clean Ir(111) surface, surface Ir atom (bonded to 9 Ir, and to Cl of the adsorbate; level with the adsorbate-free surface's top heavy atom; one of 5 alike) beside the adsorbed product of the step WCl5 → WCl4* + Cl*, surface concentration Γ = 0.98 nm⁻² | RPBE ΔSCF on r²SCAN+rVV10 geometries (remark: its lab check passed, but had no case like this; the product may have lower forms) | Ir 4f7/2 BE (vs. E_F, one-point calibration to experiment): 60.53 eV | Ir 4f7/2 CLS relative to the substrate component: -0.28 eV